Calculated properties

crystal  space group  system  functional  remark  result
amorphous oxide with a metal composition of In:Ga:Zn = 5:1:3  -  O atom (bonded to 4 In; 2.36 Å from the defect) at an O vacancy (charge +2; the missing O was bonded to 4 In; nearest metals In at 2.1 Å, In at 2.4 Å, In at 2.5 Å, In at 2.6 Å and Zn at 3.7 Å)  LAK on r2SCAN geometries  such values missed their lab check; a learned potential made the glass  electric quadrupole coupling constant C_Q of the O-17 nucleus 2.36 MHz
amorphous oxide with a metal composition of In:Ga:Zn = 2:1:1  -  O atom (bonded to 1 In, 1 Ga and 1 Zn at 1.85 to 2.03 Å), defect-free, quenched sample 1  LAK on r2SCAN geometries  such values missed their lab check; a learned potential made the glass  electric quadrupole coupling constant C_Q of the O-17 nucleus 5.01 MHz
migration of the C atom deeper into Ru at its (10-10) surface  -  1.4 C atoms/nm², from its most stable site up to 2.15 Å deep to that 2.15 to 4.3 Å deep  RPBE + harmonic transition-state theory on rescaled rev-vdW-DF2 geometries and vibrations  -  base-10 logarithm of the rate constant in s⁻¹ at 200 °C -8.8; base-10 logarithm of the rate constant in s⁻¹ at 300 °C -5.0; base-10 logarithm of the rate constant in s⁻¹ at 400 °C -2.4
non-crystalline HfO2 with 6.7 surface OH groups per square nanometer  -  reaction [C11H19O2]* + HfCl4 → Cl* + [C11H19O2]HfCl3* at a full inhibitor layer of 2,2,6,6-tetramethyl-3,5-heptanedione (enol) (bound by Hthd + OH* → C11H19O2* + H2O; 1.7 per nm²), 1.19 nm² cell, gas at 10 Pa  transition-state theory on ωB97M-V//r2SCAN+rVV10  not checked against measurements; an unconfirmed saddle; in the adsorbed product the ligand only bridges to the surface; one patch of a glass that a learned potential made; the product can fall back, so it assumes a further step that takes 1 s; with estimated vibrations  log10 of the site-normalised net rate (s⁻¹) at 150 °C, parallel reactions not considered 2.9; log10 of the site-normalised net rate (s⁻¹) at 250 °C, parallel reactions not considered -0.2; log10 of the site-normalised net rate (s⁻¹) at 350 °C, parallel reactions not considered -2.3
gas-phase reaction AlH2I → AlI + H2  -  -  ωB97M-V//PBE0-D3(BJ)  not checked against measurements  reaction enthalpy at 298 K 60.4 kJ mol⁻¹
a 4-layer stack of WS2 in AbA BcB CbC BaB stacking  -  sites lettered from the bottom, anions in capitals  DFT (LDA)  not checked against measurements; the LDA lacks long-range dispersion  interlayer adhesion energy per interface 12.29 meV/Å^2
CH3 adsorbed on Rh(111) precovered with 6.0 CO per nm²  -  1.01 nm² cell  optB88-vdW//rev-vdW-DF2  the same calculation in rev-vdW-DF2 missed its lab check on clean surfaces  adsorption energy E_ads (negative = bound) -2.09 eV; change in adsorption energy relative to the clean surface (positive = weaker binding) -0.10 eV
SiO2 (amorphous, dried, strained and exposed Si, free OH: 1.4/nm²)  -  Zr atom (in C9H24N3Zr; bonded to 3 N, and to 3 O of the surface) of reacted Zr(NEtMe)4 (split into C9H24N3Zr (on O and Si) and C3H8N (on Si)), coverage 0.69 per nm²  PBEsol ΔSCF on r2SCAN+rVV10 geometries  not checked against measurements; one small patch, and a learned potential made the glass; the surface is metastable, as it has a lower form; other products may be lower; less sure for a transition metal in a compound  core-level Zr 3d5/2 binding-energy shift (relative to Zr bonded to 4 N in gaseous Zr(NEtMe)4) 0.97 eV
H⁻ + SiHClBr⁺ ion-pair channel of gas-phase SiH2ClBr under electron impact  -  -  r2SCAN-D4//ωB97X-D3(BJ)  not checked against measurements  thermodynamic energy threshold E_thr at 0 K 10.79 eV
H/Si(110) (1 ML, one H on each top Si)  -  C atom (in C5H9O2; bonded to 3 H and C; one of 2 alike) of reacted acetylacetone (enol) (turned into C5H9O2 (with H from the slab, on Si)), coverage 0.80 per nm²  r2SCAN ΔSCF on r2SCAN+rVV10 geometries  other products may be lower  C 1s XPS peak position on a binding-energy scale zeroed at the adsorbate-free surface's vacuum level and calibrated with one measured line 289.50 eV
wet-etch step in which aqueous OH⁻ breaks the Si-Ge bond of the SiGe cluster model Si(SiH3)2(OH)-GeH3  -  3 further explicit waters, etchant at 1 mol/L, direct path with no adduct  ωB97M-V/C-PCM//B3LYP-D4  this method missed its lab check  free energy of the pre-reaction complex with respect to the isolated reactants at 25 °C -20.2 kJ mol⁻¹; free energy of TS1 (forming Si-O, breaking Si-Ge) relative to isolated reactants at 25 °C 32.1 kJ mol⁻¹; ΔG(separated reactants → intermediate) at 25 °C, with the bond cleaved and a new substituent on the central atom -32.1 kJ mol⁻¹; Gibbs energy ΔG of transition state 2 (transfer of hydrogen) relative to the infinitely separated reactants at 25 °C -12.1 kJ mol⁻¹; free energy of the product complex with respect to the isolated reactants at 25 °C -82.1 kJ mol⁻¹
TiN(111) capped by 1 ML O in the next-layer N positions, with one in three O bearing H  -  reaction O-H* + MoCp2H2 → O-MoH2(C5H5)* + CpH (MoCp2H2 = bis(cyclopentadienyl)dihydridomolybdenum), 0.93 nm² cell, gas at 10 Pa  transition-state theory on rev-vdW-DF2//r2SCAN+rVV10  this method missed its lab check on sticking probabilities; a higher saddle may lie on the way; a lower path may exist; with estimated vibrations  log10 of the site-normalised net rate (s⁻¹) at 150 °C, parallel reactions not considered -18.8; log10 of the site-normalised net rate (s⁻¹) at 250 °C, parallel reactions not considered -15.4; log10 of the site-normalised net rate (s⁻¹) at 350 °C, parallel reactions not considered -13.0; log10 of the site-normalised net rate (s⁻¹) at 450 °C, parallel reactions not considered -11.3
first intermediate in the cleavage of the Ti–O bond of the TiO2 cluster model Ti(OH)3-OTi(OH)3 by HF2⁻ in water  -  3 further explicit waters, etchant at 1 mol/L, a path on which the metal first binds the new group; at this point: with the bond whole and a new group other than water on the metal  B3LYP-D4/C-PCM  -  titanium–oxygen separation along the bond to the leaving group 1.819 angstrom; interatomic distance between Ti and F in the new bond 1.838 angstrom; angle between the newly bound group and the leaving group at the reaction center 97 deg
the reaction 3 [AlH(CH3)2]2(g) + 1/2 [ScBr3]2(g) → Al3Sc(s) + 3 Al(CH3)2Br(g) + 6 CH4(g)  -  -  ωB97M-V with measured sublimation enthalpies and rev-vdW-DF2's formation energy of the solid  this method missed its lab check  heat of reaction at 298 K (ΔH) -1.91 eV
amorphous In-Ga-Zn oxide (In:Ga:Zn = 1:1:2)  -  In atom (bonded to 4 O at 1.99 to 2.11 Å), defect-free, quenched sample 1  LAK on r2SCAN geometries  such values missed their lab check, which had only other elements; a learned potential made the glass  ¹¹⁵In quadrupolar coupling constant C_Q -332 MHz
initially clean MgO(100) with 11.4 adsorbed HF molecules per nm²  -  removal of one surface atom as H2O(g), 1.41 nm² cell  rev-vdW-DF2//r2SCAN+rVV10  not checked against measurements; a rebuilt layer, which a real surface needn't reach; an upper bound  ΔE_removal at the most favorable site found, with any ligands drawn from the surface 3.68 eV
antipolar orthorhombic (Pbca) ZrO2 doped with 3.12 cat.% Ba, charge-compensated by oxygen vacancies on 1.56% of the O sites  -  clamped to the polar phase's (001) plane at +1% biaxial strain, in its own lowest orientation, one quasi-random Zr31BaO63 cell  DFT (PBEsol)  not checked against measurements  pseudocubic short-axis length 5.000 angstrom; intermediate axis length of the pseudocubic unit cell 5.103 angstrom; largest of the three pseudocubic cell lengths 5.329 angstrom
amorphous phase of InGaZnO4 (270 K/ps quench)  -  In atom (bonded to 6 O at 2.10 to 2.21 Å), defect-free, quenched sample 4  r2SCAN with semicore states  such values missed their lab check, which had only other elements; a learned potential made the glass  ¹¹⁵In quadrupolar coupling constant C_Q -167 MHz
one N2 molecule on freestanding N-doped porous graphene (pore of one missing six-atom ring, 6 substitutional N atoms at the rim)  -  -  HSE06-D3(BJ) on r2SCAN+rVV10 geometries  r2SCAN+rVV10 missed its lab check on the few such cases measured; partly strain, at r2SCAN+rVV10's lattice constant  saddle-point energy for passage through the sheet, referenced to the gas phase 0.34 eV; barrier to pass through the sheet from its deepest physisorption well 0.52 eV
gas-phase reaction Mg(guan)2 → Mg(guan) + guan  -  guan: N,N'-diisopropyl-2-dimethylamidoguanidinato  a collision-limit estimate on ωB97M-V//PBE0-D3(BJ)  not checked against measurements  common logarithm of an upper bound on the high-pressure-limit rate constant in s⁻¹ at 200 °C -28.4; common logarithm of an upper bound on the high-pressure-limit rate constant in s⁻¹ at 300 °C -19.7; common logarithm of an upper bound on the high-pressure-limit rate constant in s⁻¹ at 400 °C -13.5
wurtzite aluminium nitride  -  Cl incorporated on the N sublattice, charge +1, spin 1/2, about Cs symmetry, nucleus: Al with 4 N at 1.86 to 1.90 Å, 4.91 Å from the atom with the most spin, mean of 2 alike  hybrid DFT (HSE06)  -  ²⁷Al nuclear quadrupole coupling constant (NQCC) 2.51 MHz; EFG asymmetry parameter η 0.82; atomic spin population (Voronoi partitioning) 0.010 electrons; l = 0 projected spin population in the atom's PAW sphere 0.004 electrons; local p-channel spin population (PAW-sphere projection) 0.003 electrons; d-projected spin magnetization within the atom's PAW sphere 0.001 electrons
conversion of HF and SiCl(OSiH3)3 to SiFCl(OSiH3)2 and SiH3(OH) in an aqueous medium  -  undissociated molecules at 1 mol/L in pure water, no explicit solvent  PBE0-D3(BJ)/SMD//B3LYP-D4  checked against only a few measurements; the continuum hydrates HF too weakly  reaction free energy at 25 °C -17.1 kJ mol⁻¹
clean Cu(111)  -  reaction Ru(tmm)(CO)3 → Ru(tmm)(CO)2* + CO* (Ru(tmm)(CO)3 = tricarbonyl(trimethylenemethane)ruthenium) at a full inhibitor layer of benzotriazole (bound by benzotriazole → C6H4N3* + ½ H2; 4.7 per nm²), 1.48 nm² cell, gas at 10 Pa  transition-state theory on rev-vdW-DF2//r2SCAN+rVV10  not checked against measurements; a surface atom is drawn up, over an unknown barrier; from a constrained structure, not a true saddle; the final products' energy is unknown; with estimated vibrations  log10 of the site-normalised net rate (s⁻¹) at 150 °C, parallel reactions not considered -31.6; log10 of the site-normalised net rate (s⁻¹) at 250 °C, parallel reactions not considered -25.7; log10 of the site-normalised net rate (s⁻¹) at 350 °C, parallel reactions not considered -21.7
β-Si3N4(10-10) surface with 4.5 NH2 and 4.5 NH groups per nm²  -  surface N atom (bonded to H and Si, and to Hf of the adsorbate; donating an H bond to N; level with the adsorbate-free surface's top heavy atom) beside the adsorbed product of the step N-H* + HfCl4 → N-HfCl3* + HCl, coverage 0.76 per nm²  r2SCAN+rVV10  the product may have lower forms  d(N–H) 1.02 angstrom; d(N–Si) 1.71 angstrom; substrate–adsorbate bond distance d(N–Hf) 2.01 angstrom; H-bond distance between its own H and the accepting N atom 2.12 angstrom
bare α-Al2O3(0001) slab  -  ordered monolayer of the phosphonic acid C2H7O3P (R-PO(OH)2 → RPO3H* + H*, R = ethyl, H* on a surface anion), 5.11 molecules per nm², 1 per cell  optB88-vdW on rev-vdW-DF2 geometries  this kind of calculation missed its lab check; such changes were mostly too negative; protons moved, so the layer isn't quite the equation's product; includes a rearrangement of the surface  work function shift relative to the uncoated surface, from the vacuum potential step in the absence of band bending -0.18 eV
dissociative attachment process e + MoO2Cl2(AsH3) → O + MoOCl2(AsH3)⁻ in the gas phase  -  -  B2GP-PLYP-D3(BJ)//ωB97X-D3(BJ)  not checked against measurements  thermodynamic energy threshold E_thr at 0 K 4.18 eV
(2×2)-O_fcc/Ir(111) at θ_O = 0.25  -  surface Ir atom (bonded to 9 Ir, and to O of the adsorbate; 1.2 Å below the adsorbate-free surface's top heavy atom) beside intact adsorbed MoO2Cl2, coverage 0.98 per nm²  r2SCAN+rVV10  a bond of the surface opens  d_min(Ir–Ir) 2.65 angstrom; longest Ir–Ir bond length 2.83 angstrom; substrate–adsorbate bond distance d(Ir–O) 2.01 angstrom
bare Mo(110)  -  reaction [C5H4N]* + Mo(NtBu)2(NMe2)2 → NMe2* + [C5H4N]Mo(NtBu)2(NMe2)* (Mo(NtBu)2(NMe2)2 = bis(tert-butylimido)bis(dimethylamido)molybdenum) at a full inhibitor layer of pyridine (bound by pyridine → C5H4N* + ½ H2; 4.6 per nm²), 1.54 nm² cell, gas at 10 Pa  transition-state theory on optB88-vdW//r2SCAN+rVV10  not checked against measurements; from a constrained structure, not a true saddle; the final products' energy is unknown; with estimated vibrations  log10 of the site-normalised net rate (s⁻¹) at 150 °C, parallel reactions not considered -58.9; log10 of the site-normalised net rate (s⁻¹) at 250 °C, parallel reactions not considered -48.9; log10 of the site-normalised net rate (s⁻¹) at 350 °C, parallel reactions not considered -42.1
clean W(110)  -  inhibitor layer of octylphosphonic acid (bound by OctPO3H2 → PC8H18O3* + ½ H2), 1.48 nm² cell, 0.7 molecules per nm²  r2SCAN+rVV10  -  A_vdW/A_surface, with A_vdW the area covered by the molecules' van der Waals spheres 0.41; diameter of the largest pinhole in the layer 7.2 angstrom; average adsorbate height above the surface (to the top atom of each molecule) 5.7 angstrom
isolated neutral I–Ta diatomic system  -  lowest electronic state found, spin-unrestricted  scalar-relativistic r2SCAN  -  S² expectation value at an internuclear distance of 0.9 Å 0.00; S² expectation value at an internuclear distance of 1 Å 0.00; S² expectation value at an internuclear distance of 1.1 Å 0.00; S² expectation value at an internuclear distance of 1.2 Å 0.00; S² expectation value at an internuclear distance of 1.3 Å 0.00; S² expectation value at an internuclear distance of 1.4 Å 2.01
gas-phase ligand exchange between Ta(CH3)3Cl2 and Si2H6 to form TaH(CH3)2Cl2 and CH3SiH2SiH3  -  -  CCSD(T)//ωB97X-D3(BJ)  not checked against measurements  enthalpy of reaction at 298 K 1.7 kJ mol⁻¹
wurtzite CdSe  P63mc  interstitial Si  r2SCAN+rVV10 with HSE06 band edges  a lower state may be missing; the guest may have taken a host atom's site; a further charge may be stable  most positive thermodynamically stable charge state 4 e